Calculated properties

Task: estimate the r2SCAN result for Sm2MgIrO6 (samarium magnesium iridium oxide) in No. 14.
Answer: Ir–O nearest-neighbor distance 1.99 angstrom, Mg–O nearest-neighbor distance 2.03 angstrom and Sm–O nearest-neighbor distance 2.32 angstrom

Q: What does r2SCAN give for SrZrGe2O7 in No. 5?
A: The Ge–O nearest-neighbor distance is 1.73 angstrom, the Zr–O nearest-neighbor distance is 2.06 angstrom and the Sr–O nearest-neighbor distance is 2.41 angstrom.

Task: estimate the r2SCAN+U result for CrTiTaO6 (chromium titanium tantalum oxide) in No. 102.
Answer: Ti–O nearest-neighbor distance 1.94 angstrom, Ta–O nearest-neighbor distance 1.97 angstrom and Cr–O nearest-neighbor distance 1.98 angstrom

Q: What does r2SCAN give for NbAu2 in P6/mmm?
A: The first-neighbor distance r(Au–Au) is 2.69 angstrom and the first-neighbor distance r(Nb–Nb) is 2.74 angstrom.

Task: estimate the r2SCAN result for Ba3Sc2O6 (barium scandium oxide) in No. 139.
Answer: Sc–O nearest-neighbor distance 1.96 angstrom and Ba–O nearest-neighbor distance 2.66 angstrom

Q: What does r2SCAN+rVV10 give for 1T-Gd2CCl2 in P-3m1?
A: The Gd–C nearest-neighbor distance is 2.56 angstrom and the Gd–Cl nearest-neighbor distance is 2.78 angstrom.

Task: estimate the r2SCAN+U result for Co2AlO4 (cobalt aluminum oxide) in No. 74.
Answer: Al–O nearest-neighbor distance 1.90 angstrom and Co–O nearest-neighbor distance 1.93 angstrom

Q: What does r2SCAN give for BaPdF4 (barium palladium fluoride) in No. 140?
A: The Pd–F nearest-neighbor distance is 1.98 angstrom and the Ba–F nearest-neighbor distance is 2.67 angstrom.